First-principles data

- zirconium molybdenum carbide (Zr3MoC4) (space group C2/m), (010) surface plane, 6.5 Å thick: PBEsol mean NN distance 2.109 Å, film thickness measured between the outermost atomic centers 4.794 Å, minimum interatomic distance 2.007 Å
- ZrCoNiSi2 (space group I-4m2), (100) surface, 5.6 Å film: PBEsol mean NN distance 2.318 Å, film thickness measured between the outermost atomic centers 4.124 Å, minimum interatomic distance 2.173 Å
- CdCl2-type cobaltous chloride (space group R-3m), 2D form, 4-layer stack: rVV10 mean NN distance 2.455 Å, thickness d from the bottommost to the topmost atom 19.77 Å, average layer-to-layer distance 5.696 Å
- (100)-oriented rubidium tetrachlorocadmate surface (space group I4/mmm), 13.0 Å thick: PBEsol mean NN distance 2.753 Å, film thickness measured between the outermost atomic centers 10.81 Å, minimum interatomic distance 2.512 Å
- titanium tin sulfide (TiSn2S6) (space group C2/m), 2D form, 2-layer stack: PBE+D3(BJ) mean NN distance 2.499 Å, thickness d from the bottommost to the topmost atom 8.832 Å, average layer-to-layer distance 5.752 Å
- ordered Hf0.25Ti0.75, (0001) thin film, t ≈ 9 Å, outermost Hf atoms replaced with Zr: PBEsol mean NN distance 2.751 Å, thickness d from the bottommost to the topmost atom 6.991 Å, nearest-neighbour separation between a substitutional atom and the host film 2.870 Å
- tantalum vanadium carbide (Ta2VC3) (space group Immm), (001) surface plane, 18.6 Å thick: PBE mean NN distance 2.154 Å, film thickness measured between the outermost atomic centers 17.06 Å, minimum interatomic distance 2.075 Å
- Li-Ag-Cd compound Li2AgCd (space group F-43m), (100) surface plane, 4.6 Å thick: PBEsol mean NN distance 2.780 Å, film thickness measured between the outermost atomic centers 3.221 Å, minimum interatomic distance 2.746 Å
- rubidium lanthanum fluoride (RbLaF4) (space group R-3m), (11-20) surface plane, 8.3 Å thick: LDA mean NN distance 2.355 Å, film thickness measured between the outermost atomic centers 6.479 Å, minimum interatomic distance 2.226 Å
- rock-salt AgCl (space group Fm-3m), (001) surface, 8.4 Å film: PBE mean NN distance 2.775 Å, film thickness measured between the outermost atomic centers 5.712 Å
- Mo-Mn compound MoMn (space group Cmmm), (010) surface plane, 8.5 Å thick: PBEsol mean NN distance 2.545 Å, film thickness measured between the outermost atomic centers 6.347 Å, minimum interatomic distance 2.526 Å
- (001)-oriented δ-titanium(III) nitride surface, 12.7 Å thick: PBE mean NN distance 2.075 Å, film thickness measured between the outermost atomic centers 10.72 Å, minimum interatomic distance 1.982 Å
- GeCrTe3 (space group R-3), sheet, 1 layer: PBE+D3(BJ) mean NN distance 2.593 Å, thickness d from the bottommost to the topmost atom 3.454 Å, lattice constant a 6.795 Å
- CeOS (space group P3m1), 2D form, 2-layer stack: PBE+D3(BJ) mean NN distance 2.464 Å, thickness d from the bottommost to the topmost atom 24.50 Å, average layer-to-layer distance 13.54 Å
- NbP (space group I41md), (110) surface, 3.5 Å film: PBEsol mean NN distance 2.442 Å, film thickness measured between the outermost atomic centers 2.768 Å, minimum interatomic distance 2.423 Å
- (11-20)-oriented Ta2CSe surface (space group P-6m2), 6.4 Å thick: PBE mean NN distance 2.247 Å, film thickness measured between the outermost atomic centers 5.666 Å, minimum interatomic distance 2.036 Å
- (110)-oriented cubic double perovskite Ba2CaMoO6 surface, 9.0 Å thick: PBE mean NN distance 2.130 Å, film thickness measured between the outermost atomic centers 8.527 Å, minimum interatomic distance 1.795 Å
- ZnSnO3 (space group C2/m), (001) surface, 11.8 Å film: PBEsol mean NN distance 1.945 Å, film thickness measured between the outermost atomic centers 10.57 Å, minimum interatomic distance 1.867 Å
- ordered SnS0.5Se1.5 (space group Pc), 2D form, number of layers: 1: r²SCAN+D3(BJ) mean NN distance 2.644 Å, thickness d from the bottommost to the topmost atom 3.190 Å, lattice constant a 6.544 Å, unit-cell edge length b 7.561 Å
- In3P2As (space group P3m1), (11-20) surface, 8.3 Å film: LDA mean NN distance 2.518 Å, film thickness measured between the outermost atomic centers 7.004 Å, minimum interatomic distance 2.492 Å
- Li2Mg4CoAu (space group R-3m), (11-20) surface, 6.8 Å film: PBEsol mean NN distance 2.664 Å, film thickness measured between the outermost atomic centers 4.972 Å, minimum interatomic distance 2.521 Å
- (010)-oriented Ti2SO surface (space group Imm2), 6.1 Å thick: PBEsol mean NN distance 2.083 Å, film thickness measured between the outermost atomic centers 4.487 Å, minimum interatomic distance 1.963 Å
- (0001)-oriented hexagonal copper(II) sulphide surface, 21.6 Å thick: PBEsol mean NN distance 2.197 Å, film thickness measured between the outermost atomic centers 18.87 Å, minimum interatomic distance 2.109 Å
- Mg-Cu-Al compound MgCuAl2, (001) thin film, t ≈ 11 Å, outermost Al atoms replaced with Tl: PBEsol mean NN distance 2.598 Å, thickness d from the bottommost to the topmost atom 10.84 Å, nearest-neighbour separation between a substitutional atom and the host film 2.862 Å
- (110)-oriented orthorhombic distrontium germanide surface, 8.8 Å thick: PBE mean NN distance 3.123 Å, film thickness measured between the outermost atomic centers 7.529 Å, minimum interatomic distance 3.042 Å
- Ni-Al compound Ni3Al4 (space group C2/m), (001) surface plane, 4.6 Å thick: PBE mean NN distance 2.395 Å, film thickness measured between the outermost atomic centers 2.895 Å, minimum interatomic distance 2.386 Å
- copper selenide (Cu3Se2) (space group P-42_1m), (100) surface plane, 12.5 Å thick: PBEsol mean NN distance 2.352 Å, film thickness measured between the outermost atomic centers 12.26 Å, minimum interatomic distance 2.293 Å
- wurtzite InAs (space group P63mc), (10-10) surface, 11.2 Å film: PBEsol mean NN distance 2.606 Å, film thickness measured between the outermost atomic centers 9.305 Å, minimum interatomic distance 2.553 Å
- Cr2SeTe (space group P4mm), sheet, 2 layers: rev-vdW-DF2 mean NN distance 2.473 Å, thickness d from the bottommost to the topmost atom 9.986 Å, average layer-to-layer distance 6.422 Å
- (010)-oriented dicopper tin trisulfide surface (space group Cc), 11.4 Å thick: PBEsol mean NN distance 2.282 Å, film thickness measured between the outermost atomic centers 9.885 Å, minimum interatomic distance 2.199 Å
- Cd2SSe (space group P3m1), (11-20) surface, 8.4 Å film: PBEsol mean NN distance 2.510 Å, film thickness measured between the outermost atomic centers 6.953 Å, minimum interatomic distance 2.450 Å
- Hf3ZrSe7Te (space group Cm), sheet, 2 layers: PBE+D3(BJ) mean NN distance 2.680 Å, thickness d from the bottommost to the topmost atom 9.709 Å, average layer-to-layer distance 6.197 Å